Simulation summary

Task: estimate the DD-PBE0 on HSE06 geometries result for Au on Si's site in 3C-SiC [F-43m] (3C polytype, charge +1, spin 1, about C1 symmetry, nucleus: C with 3 Si at 1.86 to 1.89 Å and 1 Au at 2.11 Å, 3.46 Å from the atom with the most spin) (remark: the ground state is unsure).
Answer: isotropic ¹³C hyperfine coupling constant 13.1 MHz, anisotropic ¹³C HFC A_aniso (A∥ = A_iso + 2A_aniso) 14.1 MHz and local spin population from Voronoi analysis 0.319 electrons